- Mg₂(AsO₄)F (Cc, monoclinic): r²SCAN energy above the hull (EAH) 0.0 meV atom⁻¹, cohesive energy E_c 4.87 eV atom⁻¹, density 3.68 g cm⁻³